Within HSE06 hybrid DFT, chalcopyrite CdP2Sn (I-42d) is found to have a calculated E_g^dir of 1.15 eV and a calculated SOC-corrected band gap of 1.14 eV. In the lab, it shows a band gap of 1.17 eV (chalcopyrite, direct, lowest interband transition A) and a band gap of 1.16 eV (chalcopyrite).